Computed values

With MACE-MPA-0 (machine-learned potential), we obtain for Ag$_{\mathrm{Rh}}$ in VRh$_{2}$Ga (I4/mmm, #139) (1 out of 16) an energy of substitution of 1.82 eV.
With r2SCAN meta-GGA, we obtain for Ta$_{\mathrm{Mg}}$ in wurtz-stannite MgCu$_{2}$SiS$_{4}$ (1 out of 4) an energy of substitution of 4.20 eV.
With r2SCAN-L, we obtain for Au$_{\mathrm{Sn}}$ in Sr$_{3}$Sn$_{2}$O$_{7}$ (Cmcm, #63) (1 out of 4) (remark: doubtful: it includes the strain energy of another functional's geometry) an energy of substitution of 6.18 eV.
Calculations on F substituting for Cl in Rb4AuI2Cl (P2/m) (1 in 4) with SevenNet-l3i5+D3(BJ) (machine-learned potential) yield an energy of substitution of -0.93 eV.
Calculations on W$_{\mathrm{As}}$ in H$_{6}$AsNO$_{4}$ (I$\bar{4}$2d, #122) (1 out of 4) with r2SCAN+D3(BJ) (remark: doubtful: it includes the strain energy of another functional's geometry) yield an energy of substitution of -1.36 eV.
Calculations on Co$_{\mathrm{Pt}}$ in Pt$_{3}$NiSe$_{8}$ (R$\bar{3}$m, #166) (1 out of 12) with DFT (PBEsol) (remark: doubtful: it includes the strain energy of another functional's geometry) yield an energy of substitution of 0.40 eV.
Calculations on Mg$_{\mathrm{Zn}}$ (next to 6 Cu and 8 Zn) in Cu$_{4}$Zn$_{3}$ (I4/mmm, #139) (1 out of 15) with PET-OMAD-S (machine-learned potential) yield an energy of substitution of 0.04 eV.
Calculations on Ga$_{\mathrm{Cu}}$ in L11 PtCu (R$\bar{3}$m, #166) (1 out of 16) with HSE06 hybrid DFT (remark: doubtful: it includes the strain energy of another functional's geometry) yield an energy of substitution of -1.14 eV.
Calculations on Fe$_{\mathrm{W}}$ in ZrNbW$_{4}$ (F$\bar{4}$3m, #216) (1 out of 16) with OFR2 (remark: doubtful: it includes the strain energy of another functional's geometry) yield an energy of substitution of 0.45 eV.
Calculations on Cd$_{\mathrm{Ga}}$ (site 1 of 2) in InGaSe$_{2}$ (R3m, #160) (1 out of 8) with PBEsol+D3(BJ) (remark: doubtful: it includes the strain energy of another functional's geometry) yield an energy of substitution of 0.90 eV.
Calculations on P$_{\mathrm{O}}$ in CaScAsO (Pmma, #51) (1 out of 8) with r2SCAN meta-GGA yield an energy of substitution of 6.90 eV.
With HSE06 hybrid DFT, we obtain for Sr$_{\mathrm{Rh}}$ in L12 TiRh$_{3}$ (1 out of 24) an energy of substitution of 4.01 eV.
Calculations on Si substituting for Al (next to 5 Al) in BaRhAl6 (P4/mmm) (1 in 24) with DFT (PBEsol) yield an energy of substitution of -0.65 eV.
With DFT-LDA, we obtain for Pb$_{\mathrm{In}}$ in InSbF$_{6}$ (C2/m, #12) (1 out of 4) (remark: doubtful: it includes the strain energy of another functional's geometry) an energy of substitution of 2.33 eV.
Calculations on Cd$_{\mathrm{Pd}}$ in Au$_{2}$PdSn (I$\bar{4}$m2, #119) (1 out of 8) with DFT (PBEsol) yield an energy of substitution of 0.34 eV.
With SevenNet-l3i5 (machine-learned potential), we obtain for Bi substituting for Fe in FeGa3 (P42/mnm) (1 in 8) an energy of substitution of 3.05 eV.
Calculations on Bi$_{\mathrm{Ta}}$ in L12 TaCo$_{3}$ (1 out of 8) with optPBE-vdW yield an energy of substitution of 3.11 eV.
Calculations on Br$_{\mathrm{S}}$ (site 4 of 5) in Ga$_{8}$Te$_{3}$S$_{5}$ (P1, #1) (1 out of 10) with PBEsol+D3 (remark: doubtful: it includes the strain energy of another functional's geometry) yield an energy of substitution of 0.88 eV.
With HSE06 hybrid DFT, we obtain for Ti$_{\mathrm{Sn}}$ in CuSbSnS$_{4}$ (Imma, #74) (1 out of 4) an energy of substitution of -3.27 eV.
Calculations on Zr$_{\mathrm{Nb}}$ in 2H-NbSe$_{2}$ (P6$_{3}$/mmc, #194) (1 out of 8) with MACE-MPA-0 (machine-learned potential) (remark: doubtful: it includes the strain energy of another functional's geometry) yield an energy of substitution of -0.82 eV.
Calculations on Cl substituting for Br (site 2 of 2) in RbK2SbBr6 (#146) (1/18 substitution) with DFT (PBEsol) yield an energy of substitution of -0.24 eV.
With r2SCAN meta-GGA, we obtain for Sn$_{\mathrm{Ga}}$ (site 4 of 6) in Ga$_{6}$N$_{3}$As$_{2}$Sb (Cm, #8) (1 out of 18) an energy of substitution of 0.43 eV.
With r2SCAN meta-GGA, we obtain for Fe substituting for W in TiNbWAl5 (P4/mmm) (1 in 4) an energy of substitution of -0.77 eV.
With DFT (PBEsol), we obtain for Hf$_{\mathrm{In}}$ in thortveitite-type In$_{2}$Si$_{2}$O$_{7}$ (1 out of 6) an energy of substitution of -3.77 eV.
Calculations on Na$_{\mathrm{Nb}}$ in NbAu$_{2}$ (P6/mmm, #191) (1 out of 9) with r2SCAN meta-GGA (remark: doubtful) yield an energy of substitution of 0.45 eV.
Calculations on Sb$_{\mathrm{Ti}}$ in corundum-type Ti$_{2}$O$_{3}$ (1 out of 16) with DFT-LDA (remark: doubtful: it includes the strain energy of another functional's geometry) yield an energy of substitution of 7.08 eV.
Calculations on Ga substituting for Pb in CsKMgPb (Pm) (1 in 12) with GAM yield an energy of substitution of 0.64 eV.
Calculations on Zn$_{\mathrm{Al}}$ (site 2 of 2) in InGaAlSb$_{3}$ (Pm, #6) (1 out of 4) with DFT (PBEsol) yield an energy of substitution of 0.37 eV.
Calculations on Cd$_{\mathrm{Pd}}$ (7-fold site) in Sr$_{3}$PtPd$_{8}$ (C2/m, #12) (1 out of 24) with r2SCAN meta-GGA yield an energy of substitution of -0.30 eV.
With optB88-vdW, we obtain for Y$_{\mathrm{Bi}}$ (site 1 of 2) in rhombohedral BaBiO$_{3}$ (1 out of 6) (remark: doubtful: it includes the strain energy of another functional's geometry) an energy of substitution of -6.49 eV.
Calculations on Cd$_{\mathrm{Ge}}$ in chalcopyrite MgGeP$_{2}$ (1 out of 8) with DFT (PBEsol) yield an energy of substitution of 2.04 eV.
With vdW-DF2, we obtain for Co$_{\mathrm{Zn}}$ (6-fold site) in Zn$_{2}$TiO$_{4}$ (P4$_{3}$22, #95) (1 out of 8) (remark: doubtful: it includes the strain energy of another functional's geometry) an energy of substitution of 1.18 eV.